We ran r2SCAN on Tl2InSbSe4 (space group R-3m, no. 166) and found that its bulk modulus B is 44 GPa.

We ran r2SCAN on Cs2Te2S (space group Pnma, no. 62) and found that its bulk modulus B is 11 GPa.